Computed values

Calculations on interstitial Li in C (space group Fd-3m) (neutral, 1 unpaired electron, 1e20 defects/cm³) with HSE06 (partly with r²SCAN force constants) + T-matrix and Boltzmann transport (remark: the same calculation in r2SCAN missed its lab check; leaves out scattering by the defect's spin or reorientation; from a small supercell, whose images affect the defect strongly) yield a phonon thermal conductivity at 200 K of 2550 W m⁻¹ K⁻¹, a phonon thermal conductivity at 400 K of 795 W m⁻¹ K⁻¹ and a phonon thermal conductivity at 600 K of 578 W m⁻¹ K⁻¹.
With r²SCAN + T-matrix and Boltzmann transport, we obtain for a substitutional Rh atom in diamond cubic Si (q = -1, n$_{def}$ = 1 × 10²⁰ cm⁻³, no scattering by free carriers) (remark: this method missed its lab check on dopants that give free carriers; rough, as its electronic state depends on the k-points; its structure depends on the supercell's size) a phonon thermal conductivity at 200 K of 60.2 W m⁻¹ K⁻¹, a phonon thermal conductivity at 400 K of 38.8 W m⁻¹ K⁻¹ and a phonon thermal conductivity at 600 K of 29.6 W m⁻¹ K⁻¹.
With HSE06 (partly with r²SCAN force constants) + T-matrix and Boltzmann transport, we obtain for Na in an interstitial position in zinc blende InP (q = +1, n$_{def}$ = 1 × 10²⁰ cm⁻³, no scattering by free carriers) (remark: the same calculation in r2SCAN missed its lab check on dopants that give free carriers; the defect's scattering is probably a little low) a phonon thermal conductivity at 200 K of 54.6 W m⁻¹ K⁻¹, a phonon thermal conductivity at 400 K of 29.4 W m⁻¹ K⁻¹ and a phonon thermal conductivity at 600 K of 19.7 W m⁻¹ K⁻¹.
Calculations on substitutional vanadium on the C site in 3C-SiC (space group F-43m) (charge state +1, 2 unpaired electrons, off-site V resembling a vacancy-interstitial pair, free-carrier scattering neglected, defect concentration 1 × 10²⁰ cm⁻³) with r²SCAN + T-matrix and Boltzmann transport (remark: this method missed its lab check on dopants that give free carriers; the defect's scattering is probably a little low; leaves out scattering by the defect's spin or reorientation; may not be converged in the phonon mesh) yield a phonon thermal conductivity at 200 K of 226 W m⁻¹ K⁻¹, a phonon thermal conductivity at 400 K of 136 W m⁻¹ K⁻¹ and a phonon thermal conductivity at 600 K of 101 W m⁻¹ K⁻¹.
With r²SCAN + T-matrix and Boltzmann transport, we obtain for Sn on As's site in zinc-blende GaAs (space group F-43m) (charge +1, 2 unpaired electrons, no free-carrier scattering, 1e20 defects/cm³) (remark: this method missed its lab check on dopants that give free carriers; the defect's scattering is probably a little low; leaves out scattering by the defect's spin or reorientation; rough, as its electronic state depends on the k-points; sensitive to a small gap between the defect's levels) a phonon thermal conductivity at 200 K of 34.1 W m⁻¹ K⁻¹, a phonon thermal conductivity at 400 K of 19.4 W m⁻¹ K⁻¹ and a phonon thermal conductivity at 600 K of 13.6 W m⁻¹ K⁻¹.
Calculations on Mg in an interstitial position in zinc blende AlSb (q = +2, n$_{def}$ = 1 × 10²⁰ cm⁻³, no scattering by free carriers) with PBEsol (partly with r²SCAN force constants) + T-matrix and Boltzmann transport (remark: the same calculation in r2SCAN missed its lab check on dopants that give free carriers; the defect's scattering is probably a little low) yield a phonon thermal conductivity at 200 K of 42.8 W m⁻¹ K⁻¹, a phonon thermal conductivity at 400 K of 21.6 W m⁻¹ K⁻¹ and a phonon thermal conductivity at 600 K of 14.1 W m⁻¹ K⁻¹.
Calculations on C on O's site in wurtzite ZnO (space group P63mc) (charge +4, C relaxed off the site, like an interstitial beside a vacancy, no free-carrier scattering, 1e20 defects/cm³, averaged over directions) with HSE06 (partly with r²SCAN force constants) + T-matrix and Boltzmann transport (remark: the same calculation in r2SCAN missed its lab check on dopants that give free carriers; the defect's scattering is probably a little low; from a small supercell, whose images affect the defect strongly; rough, as an atom is too loosely held to be harmonic; the force constants are rough) yield a phonon thermal conductivity at 200 K of 21.0 W m⁻¹ K⁻¹, a phonon thermal conductivity at 400 K of 13.8 W m⁻¹ K⁻¹ and a phonon thermal conductivity at 600 K of 10.4 W m⁻¹ K⁻¹.
With r²SCAN + T-matrix and Boltzmann transport, we obtain for substitutional W on the Al site in wurtzite AlN (space group P6$_{3}$mc) (q = +2, spin 1/2, defects at 1×10²⁶ m⁻³, phonon-electron scattering omitted, mean over crystal directions) (remark: this method missed its lab check on dopants that give free carriers; the defect's scattering is probably a little low; leaves out scattering by the defect's spin or reorientation; the force constants are rough) a phonon thermal conductivity at 200 K of 111 W m⁻¹ K⁻¹, a phonon thermal conductivity at 400 K of 77.8 W m⁻¹ K⁻¹ and a phonon thermal conductivity at 600 K of 60.3 W m⁻¹ K⁻¹.